Simulation summary

1. In2Rh3SnY3 (space group Amm2): r2SCAN field gradient Vzz (In) -2.19 ×10²¹ V/m², field gradient's asymmetry (In) 0.40, quadrupole coupling size (In) 41.0 MHz, highest NQR line (In) 6.74 MHz, field gradient Vzz (Sn) -2.00 ×10²¹ V/m², field gradient's asymmetry (Sn) 0.67
2. Mg2GaPN4 (space group Pmn21): r2SCAN field gradient Vzz (Mg) -1.40 ×10²¹ V/m², field gradient's asymmetry (Mg) 0.35, quadrupole coupling size (Mg) 6.72 MHz, highest NQR line (Mg) 1.97 MHz, field gradient Vzz (Ga) -3.30 ×10²¹ V/m², field gradient's asymmetry (Ga) 0.99
3. CoS6V3 (space group P6322): r2SCAN field gradient Vzz (Co) 5.05 ×10²¹ V/m², field gradient's asymmetry (Co) 0.24, quadrupole coupling size (Co) 51.3 MHz, highest NQR line (Co) 10.9 MHz, field gradient Vzz (S) 3.27 ×10²¹ V/m², field gradient's asymmetry (S) 0.81
4. CuTeSe4 (space group P2/c): r2SCAN+rVV10 field gradient Vzz (Cu) 3.51 ×10²¹ V/m², field gradient's asymmetry (Cu) 0.32, quadrupole coupling size (Cu) 18.7 MHz, highest NQR line (Cu) 9.50 MHz, field gradient Vzz (Te) -71.2 ×10²¹ V/m², field gradient's asymmetry (Te) 0.12
5. YbPt4Hg (space group F-43m): r2SCAN field gradient Vzz (Yb) 0.00 ×10²¹ V/m²
6. CeOSe2V (space group C2/m): r2SCAN field gradient Vzz (O) 1.62 ×10²¹ V/m², field gradient's asymmetry (O) 0.47, quadrupole coupling size (O) 1.00 MHz, highest NQR line (O) 0.289 MHz
7. Tl2Cr2GeTe6 (space group C2/m): r2SCAN+rVV10 field gradient Vzz (Ge) 0.90 ×10²¹ V/m², field gradient's asymmetry (Ge) 0.22, quadrupole coupling size (Ge) 4.25 MHz, highest NQR line (Ge) 0.706 MHz
8. BaCu2Sb2Sr (space group P-3m1): r2SCAN+rVV10 field gradient Vzz (Sb) -7.80 ×10²¹ V/m², field gradient's asymmetry (Sb) 0.00, quadrupole coupling size (Sb) 102 MHz, highest NQR line (Sb) 30.7 MHz
9. Ga2MnPt2Ti (space group P-3m1): r2SCAN field gradient Vzz (Ti) -5.29 ×10²¹ V/m², field gradient's asymmetry (Ti) 0.00, quadrupole coupling size (Ti) 31.6 MHz, highest NQR line (Ti) 6.78 MHz, field gradient Vzz (Mn) -2.69 ×10²¹ V/m², field gradient's asymmetry (Mn) 0.00
10. SbSnV6 (space group Pm-3): r2SCAN field gradient Vzz (V) -1.59 ×10²¹ V/m², field gradient's asymmetry (V) 0.58, quadrupole coupling size (V) 2.00 MHz, highest NQR line (V) 0.415 MHz, field gradient Vzz (Sn) 0.00 ×10²¹ V/m², field gradient Vzz (Sb) 0.00 ×10²¹ V/m²
11. sodium cobalt phosphate (space group Pnma): r2SCAN+U field gradient Vzz (Na) -1.14 ×10²¹ V/m², field gradient's asymmetry (Na) 0.78, quadrupole coupling size (Na) 2.87 MHz, highest NQR line (Na) 1.57 MHz, field gradient Vzz (Co) 8.25 ×10²¹ V/m², field gradient's asymmetry (Co) 0.82
12. Ca3I2N2Sr (space group P3m1): r2SCAN field gradient Vzz (Sr) 1.99 ×10²¹ V/m², field gradient's asymmetry (Sr) 0.00, quadrupole coupling size (Sr) 14.6 MHz, highest NQR line (Sr) 2.44 MHz
13. AuCrPd6 (space group P4/mmm): r2SCAN field gradient Vzz (Cr) 1.84 ×10²¹ V/m², field gradient's asymmetry (Cr) 0.00, quadrupole coupling size (Cr) 6.67 MHz, highest NQR line (Cr) 3.33 MHz
14. α-bismuth ferrite: r2SCAN+U field gradient Vzz (O) -3.49 ×10²¹ V/m², field gradient's asymmetry (O) 0.23, quadrupole coupling size (O) 2.16 MHz, highest NQR line (O) 0.641 MHz
15. CsBaCuF6 (space group C2/m): r2SCAN field gradient Vzz (Cs) -10.4 ×10²¹ V/m², field gradient's asymmetry (Cs) 0.12, quadrupole coupling size (Cs) 0.866 MHz, highest NQR line (Cs) 0.185 MHz, field gradient Vzz (Ba) -15.3 ×10²¹ V/m², field gradient's asymmetry (Ba) 0.43
16. Sr2MgCu4Ge3 (space group P-4m2): r2SCAN field gradient Vzz (Sr) 2.73 ×10²¹ V/m², field gradient's asymmetry (Sr) 0.03, quadrupole coupling size (Sr) 20.1 MHz, highest NQR line (Sr) 3.36 MHz, field gradient Vzz (Mg) 0.97 ×10²¹ V/m², field gradient's asymmetry (Mg) 0.00